DFT results

formula; system; method; remark; result
interstitial H near the Al2SiO5/GaN(0001) interface; in a-Al2SiO5, 3.3 Å from interface 2 with the N face (000-1) of GaN, relaxed with 1 O bond(s) at charge +1 and 2 Al bond(s) at charge -1; TASK; "one site in one model; one charge is only metastable; the same calculation in HSE06 missed its lab check"; thermodynamic charge-state transition energy (+1/0) from the valence band top of GaN 4.43 eV
near-interface Si dangling bond (three N neighbours) with an extra Br, Si3N4 on polar-face GaN; depth 1.0 Å in a-Si3N4 from interface 2 with the N face (000-1) of GaN; r2SCAN; "one site in one model; a lower structure may be missing; the defect moves or rebonds away from this site; the same calculation in HSE06 missed its lab check"; thermodynamic charge-state transition energy (+1/0) from the valence band top of GaN 1.26 eV
interstitial H near the interface of SiO2 on the polar faces of GaN; 1.2 Å into the GaN from interface 1, the Ga face, (0001), of GaN against SiO2, bonded to 1 N at charge +1, bonded to 1 Ga at charge -1; HSE06; "one site in one model; its depth differs with its charge; this method missed its lab check"; "thermodynamic charge-state transition energy (+1/-1) from the valence band top of GaN 1.85 eV; depth of the (+1/-1) level below the GaN conduction band minimum 1.36 eV; thermodynamic transition level ε(+1/-1) relative to the valence band maximum of amorphous SiO2 2.89 eV; conduction band minimum of amorphous SiO2 minus the (+1/-1) charge transition level 4.59 eV"